Formula  Space group  System  Method  Remark  E_form [eV]
AlLa3O  Pm-3m  neutral interstitial H (H_i), 40-atom supercell, elemental reference states  DFT-HSE06  doubtful: it includes the strain energy of another functional's geometry  -0.21
PtZn3  Pm-3m  neutral Zn vacancy (V_Zn), supercell size: 32 atoms, chemical potential limit: Zn-rich  vdW-DF2  -  -0.23
In3Al3P5Sb  Cm  neutral Li interstitial, 36-atom cell, from the pure elements  DFT (LDA)  doubtful: it includes the strain energy of another functional's geometry  -0.11
S7Ta2TeW2  P1  neutral S vacancy (V_S) (site 2 of 7), 24-atom supercell, elemental reference states  DFT-r2SCAN  doubtful: it includes the strain energy of another functional's geometry  3.43
Hf3ZrRh2  P4/mmm  neutral Hf vacancy (13-fold site), 24-atom cell, from the pure elements  r²SCAN+SOC  doubtful: it includes the strain energy of another functional's geometry  2.55
Pd2Ge  I4/mmm  neutral Ge vacancy, 24-atom cell, Pd-rich  DFT-r2SCAN  -  0.68
Al3Ga3N7Sc  Cm  neutral interstitial H (H_i), 42-atom supercell, elemental reference states  DFT (LDA)  doubtful: it includes the strain energy of another functional's geometry  1.77
Ga2Pt3Sr  P6/mmm  neutral Sr-on-Ga antisite defect (Sr_Ga), 36-atom supercell, elemental reference states  DFT-r2SCAN  -  2.85
CoNi5S8  I-4m2  neutral S interstitial, 28-atom cell, from the pure elements  DFT-PBEsol  -  2.69
CuAl7  P4/mmm  neutral Al vacancy (site 1 of 4), 32-atom cell, Al-rich  DFT (LDA)  doubtful: it includes the strain energy of another functional's geometry  0.81
Hg5MgSeTe5  P1  neutral Hg vacancy (V_Hg) (site 3 of 5), 36-atom supercell, elemental reference states  DFT-HSE06  doubtful: it includes the strain energy of another functional's geometry  2.36
Mg6CrNiO8  P4/mmm  neutral O vacancy (next to 2 Cr and 4 Mg), 32-atom cell, from the pure elements  r²SCAN+rVV10  -  6.16
AlMo6Ti  C2/m  neutral Mo vacancy (V_Mo) (next to 3 Al, 10 Mo and 1 Ti), 24-atom supercell, elemental reference states  r²SCAN+rVV10  doubtful: it includes the strain energy of another functional's geometry  3.18
O8ScSi2Ta  I-4  neutral O vacancy (V_O) (site 1 of 2), 48-atom supercell, elemental reference states  DFT-PBEsol  -  5.61
CuF5PdRb  Imma  neutral Pd vacancy (V_Pd), 32-atom supercell, elemental reference states  DFT-PBEsol  -  1.32
Co4Fe3Ni5  P-4m2  neutral Fe vacancy (V_Fe) (next to 6 Co and 6 Ni), 48-atom supercell, elemental reference states  DFT-PBEsol  -  2.27
Au6TiZr  C2/m  neutral Zr vacancy (V_Zr), 32-atom supercell, elemental reference states  DFT-HSE06  doubtful: it includes the strain energy of another functional's geometry  2.73
HfCuZn  P-6m2  neutral Zn-on-Cu antisite, 36-atom cell, from the pure elements  DFT-PBEsol  -  -0.07
CoRuTaZn  F-43m  neutral Ru vacancy (V_Ru), 32-atom supercell, elemental reference states  DFT-HSE06  doubtful: it includes the strain energy of another functional's geometry  2.83
P3Rb2  Fmmm  neutral interstitial F (F_i), supercell size: 30 atoms, chemical potential limit: P-rich  SCAN+rVV10  doubtful: it includes the strain energy of another functional's geometry  -3.34
Ti8AlC4  I4/m  neutral Ti vacancy (site 2 of 2), 26-atom cell, from the pure elements  DFT-r2SCAN  -  4.83
GaSn2Zr5  C2/c  neutral Zr vacancy (V_Zr) (15-fold site), 32-atom supercell, elemental reference states  r²SCAN+SOC  doubtful: it includes the strain energy of another functional's geometry  2.75
NbVCo2Ge2  Pm  neutral Nb-on-V antisite (site 2 of 4), 48-atom cell, from the pure elements  DFT-r2SCAN  -  -0.42
Ca5Ga2In  Fmmm  neutral In self-interstitial (In_i), 32-atom supercell, elemental reference states  r²SCAN+SOC  -  0.45